First-principles data

r²SCAN predicts that cubic K6BeSi8 (space group Pa-3, #205) has an E_form of -0.06 eV/atom.
r²SCAN+U gives orthorhombic YCrNbO6 (space group Pna2_1, #33) an E_form of -3.01 eV/atom.
r²SCAN+U predicts that monoclinic LuCuO3 (space group C2/m, #12) has an E_form of -2.17 eV/atom.
PBEsol gives cubic Hf25Zr6FeC32 (space group Pm-3m, #221) an E_form of -0.90 eV/atom.
r²SCAN+rVV10 predicts that orthorhombic LiScGeS4 (space group Cmcm, #63) has an E_form of -1.25 eV/atom.
r²SCAN predicts that Au has an E_form of 0.00 eV/atom.
r²SCAN+U predicts that cubic MgMn3O4 (space group P-43m, #215) has an E_form of -2.19 eV/atom.
r²SCAN predicts that monoclinic ZnRu2O5 (space group C2/c, #15) has an E_form of -1.15 eV/atom.
r²SCAN gives trigonal Li8Nb8WMo9B54 (space group P31m, #157) an E_form of -0.56 eV/atom.
r²SCAN+rVV10 predicts that ScPS4 (space group C2/m) has an E_form of -1.08 eV/atom.
r²SCAN gives monoclinic SrCa2In2N4 (space group C2/c, #15) an E_form of -0.57 eV/atom.
Measurements on HgSe (F-43m) find a formation enthalpy of -59.5 kJ/mol (298 K). r²SCAN+rVV10 gives zinc-blende HgSe an E_form of -0.23 eV/atom.
r²SCAN predicts that tetragonal InTi4N5 (space group I4/m, #87) has an E_form of -1.36 eV/atom.
r²SCAN+rVV10 gives monoclinic RuVO5 (space group P2/c, #13) an E_form of -1.78 eV/atom.
r²SCAN predicts that rhombohedral Sc3N (space group R-3, #148) has an E_form of -1.03 eV/atom.
r²SCAN+rVV10 gives rhombohedral LiPb4MnTa5S11 (space group R3m, #160) an E_form of -1.09 eV/atom.